| crystal | space group | functional | result |
|---|---|---|---|
| BaBi2F12 | No. 1 | r2SCAN+rVV10 | mean Ba Bader volume 24.4 Å^3; mean Bi Bader volume 11.6 Å^3; mean F Bader volume 14.8 Å^3 |
| C15H20O4 | No. 4 | r2SCAN+rVV10 | mean C Bader volume 7.9 Å^3; mean H Bader volume 6.3 Å^3; mean O Bader volume 17.2 Å^3 |
| Zr2Ni2Zn3 | No. 12 | r²SCAN | mean Zr Bader volume 14.8 Å^3; mean Ni Bader volume 15.9 Å^3; mean Zn Bader volume 15.3 Å^3 |
| Li2SrOs2O7 | I4/mmm | r²SCAN | mean Li Bader volume 3.1 Å^3; mean Sr Bader volume 15.2 Å^3; mean Os Bader volume 10.6 Å^3; mean O Bader volume 13.0 Å^3 |
| TiNb2Te2Se4 | No. 8 | r2SCAN+rVV10 | mean Ti Bader volume 10.9 Å^3; mean Nb Bader volume 14.2 Å^3; mean Te Bader volume 33.3 Å^3; mean Se Bader volume 27.8 Å^3 |
| Zr3MnNi8 | No. 160 | r²SCAN | mean Zr Bader volume 13.5 Å^3; mean Mn Bader volume 12.9 Å^3; mean Ni Bader volume 13.3 Å^3 |
| C8H18S2Te | C2/c | r2SCAN+rVV10 | mean C Bader volume 8.8 Å^3; mean H Bader volume 7.0 Å^3; mean Te Bader volume 34.6 Å^3; mean S Bader volume 28.4 Å^3 |
| Zr6SnO2F22 | No. 186 | r²SCAN | mean Zr Bader volume 9.2 Å^3; mean Sn Bader volume 21.1 Å^3; mean O Bader volume 13.1 Å^3; mean F Bader volume 12.0 Å^3 |